First-principles data

Calculations on NF₃ in R3m with the Bethe-Salpeter equation for an X-ray absorption spectrum (on r2SCAN's bands) yield a BSE-calculated cross-section σ at the first peak of the fluorine K-edge NEXAFS spectrum of 4.80 Mb.